Computed values

Crystal, Space group, Theory, Formation energy from the elements [eV atom⁻¹]
MoTl3Cl5, "C2, #5", r²SCAN, -1.1